DFT results

- Na3La2PrTe6 (C2/m): r2SCAN+rVV10 formation energy -1.6 eV per atom
- orthorhombic NbV₁₄W (Cmmm, #65): DFT (r2SCAN) formation energy 0.0 eV per atom
- monoclinic NiI₃ (C2/m, #12): r2SCAN+U+rVV10 formation energy -0.1 eV per atom
- monoclinic C₁₅H₁₀O₆Zn (P2/c, #13): r2SCAN+rVV10 formation energy -0.4 eV per atom
- HfZrPd2 (P4/mmm): DFT (r2SCAN) formation energy -0.6 eV per atom
- MoO(P2O7) (P21/c): DFT (r2SCAN) formation energy -2.2 eV per atom
- cubic PdCu₂Au (Fm-3m, #225): DFT (r2SCAN) formation energy -0.1 eV per atom
- monoclinic Y₄As₂PSe (P2/m, #10): DFT (r2SCAN) formation energy -1.9 eV per atom
- tetragonal BaLu₂PdO₅ (P4/mbm, #127): DFT (r2SCAN) formation energy -2.9 eV per atom
- Rb2Np2TiS6 (C2/m): r2SCAN+rVV10 formation energy -1.8 eV per atom
- orthorhombic ScAg₂Zn₁₀ (Fmmm, #69): DFT (r2SCAN) formation energy -0.1 eV per atom
- tetragonal Sr₈Ag (I4/mmm, #139): DFT (r2SCAN) formation energy 0.0 eV per atom
- orthorhombic Sc₄Zr (Cmmm, #65): DFT (r2SCAN) formation energy 0.1 eV per atom
- tetragonal SrMg₂Ag₂ (I4/mmm, #139): DFT (r2SCAN) formation energy -0.2 eV per atom
- tetragonal Ti₅FeNi₄ (P4/mmm, #123): DFT (r2SCAN) formation energy -0.3 eV per atom
- Sc3MgZn2 (P4/mmm): DFT (r2SCAN) formation energy -0.3 eV per atom
- Ca5Ge2As6 (Pbam): DFT (r2SCAN) formation energy -1.0 eV per atom
- orthorhombic Zr₃Al₅ (Cmcm, #63): DFT (r2SCAN) formation energy -0.6 eV per atom
- monoclinic Na₆Si₂Se₇ (C2/c, #15): r2SCAN+rVV10 formation energy -1.1 eV per atom
- Tl3Ca2SbO6 (C2/m): DFT (r2SCAN) formation energy -1.8 eV per atom
- orthorhombic Na₃USe₄ (Cmmm, #65): r2SCAN+rVV10 formation energy -1.4 eV per atom
- VRhPt (Amm2): DFT (r2SCAN) formation energy -0.5 eV per atom
- CaCu5Al7 (Imm2): DFT (r2SCAN) formation energy -0.3 eV per atom
- orthorhombic Y₃InAl (Cmcm, #63): DFT (r2SCAN) formation energy -0.4 eV per atom